Simulation summary

A surface Co atom (bonded to 9 Co, and to N of the adsorbate; 0.2 Å above the adsorbate-free surface's top heavy atom) beside intact adsorbed NF3 on clean (0001) surface of cobalt (coverage 1.19 per nm²) was studied in r2SCAN ΔSCF on r2SCAN+rVV10 geometries (remark: its lab check passed, but had no case like this; at best metastable, as a reacted form is lower; about the mean of a spin-split line), where its Co 2p3/2 core-level shift with respect to the substrate line equals -0.07 eV, its initial-state Co 2p3/2 chemical shift referenced to the substrate signal equals -0.28 eV and its final-state contribution to the Co 2p3/2 core-level shift relative to the substrate peak equals 0.21 eV.